HSE06 gives interstitial H in amorphous In-Zn-O with an In/Zn atomic ratio of 5/1 (mean over 4 sites with 3 In around the site) (remark: a learned potential made the glass; not checked against measurements; in r2SCAN it would probably ionise first at some sites; a larger cell would probably lower r2SCAN's barrier at some sites) a minimum one-step diffusion barrier for H hopping between metal neighbors in the -1 charge state of 0.87 eV. r2SCAN predicts that interstitial hydrogen in amorphous indium gallium zinc oxide (In:Ga:Zn = 1:4:1) (mean over sites) (remark: a learned potential made the glass; not checked against measurements; in r2SCAN it would probably ionise first at some sites) has a minimum one-step diffusion barrier for H hopping between metal neighbors in the -1 charge state of 0.89 eV. HSE06 (relaxed in HSE06) predicts that molecular H2 trapped interstitially in an amorphous In/Ga/Zn oxide, In:Ga:Zn = 2:3:1 (mean over sites beside voids) (remark: a learned potential made the glass; not checked against measurements) has a minimum energy barrier for a single hop from H2 to one H on a metal atom plus a hydroxyl, charge 0 of 0.63 eV and a minimum activation energy for a single H2 diffusion jump in the 0 charge state of 1.01 eV. HSE06 gives interstitial hydrogen in amorphous indium gallium zinc oxide (In:Ga:Zn = 2:2:1) (mean over 4 sites with 1 In + 1 Ga + 1 Zn around the hydroxyl's O) (remark: a learned potential made the glass; not checked against measurements) a lowest single-hop barrier for proton transfer to another O, charge +1 of 0.61 eV. HSE06 (relaxed in HSE06) predicts that H_i in amorphous InGaZnO4 with a low mass density of 5.53 g/cm³ (mean over sites) (remark: a learned potential made the glass; not checked against measurements; only 11 of 32 sites gave a value; in r2SCAN it would probably ionise first at some sites; a larger cell would probably lower r2SCAN's barrier at some sites) has a smallest single-jump barrier for metal-bonded H to form a hydroxyl group, charge state -1 of 1.09 eV. HSE06 predicts that interstitial H in amorphous In-Zn-O with an In/Zn atomic ratio of 1/5 (mean over sites) (remark: a learned potential made the glass; not checked against measurements) has a lowest single-hop barrier for proton transfer to another O, charge +1 of 0.66 eV. HISS predicts that an O vacancy holding two H in amorphous In-Ga-Zn oxide (In:Ga:Zn = 1:1:4) (mean over sites) (remark: a learned potential made the glass; not checked against measurements) has a lowest single-hop energy barrier to rearrangement of two cation-bound H into one cation-bound H and an OH group at net charge 0 of 1.77 eV and a minimum one-step diffusion barrier for H hopping between metal neighbors in the 0 charge state of 0.83 eV. HSE06 predicts that hydrogen-occupied oxygen vacancy (one H) in a-In-Ga-Zn-O, metal atomic ratio In:Ga:Zn = 5:1:3 (mean over 4 sites with 3 In + 1 Zn around the site) (remark: a learned potential made the glass; not checked against measurements; in r2SCAN it would probably ionise first at some sites) has a minimum one-step diffusion barrier for H hopping between metal neighbors in the +1 charge state of 1.83 eV. HSE06 predicts that two H sitting in one O vacancy of amorphous In-Ga oxide having In:Ga = 3:1 (mean over sites) (remark: a learned potential made the glass; not checked against measurements; in r2SCAN it would probably ionise first at some sites; a larger cell would probably lower r2SCAN's barrier at most sites) has a lowest single-hop energy barrier to rearrangement of two cation-bound H into one cation-bound H and an OH group at net charge 0 of 1.17 eV. DD-PBE0 gives two H sitting in one O vacancy of amorphous In-Ga oxide having In:Ga = 1:1 (mean over sites) (remark: a learned potential made the glass; not checked against measurements; a larger cell would probably lower r2SCAN's barrier at some sites) a smallest single-jump barrier from two H on metal atoms to molecular H2 in the 0 charge state of 1.54 eV. DD-PBE0 predicts that oxygen vacancy in amorphous indium–gallium–zinc oxide (In:Ga:Zn atomic ratio 4:1:1) (mean over sites) (remark: a learned potential made the glass; not checked against measurements; only 8 of 28 sites gave a value; in r2SCAN it would probably ionise first at most sites; a larger cell would probably lower r2SCAN's barrier at most sites) has a lowest single-step vacancy migration energy, charge state 0 of 1.60 eV. r2SCAN gives interstitial H in amorphous Ga-Zn-O with an Ga/Zn atomic ratio of 1/1 (mean over sites) (remark: a learned potential made the glass; not checked against measurements; in r2SCAN it would probably ionise first at some sites) a minimum one-step diffusion barrier for H hopping between metal neighbors in the -1 charge state of 0.78 eV.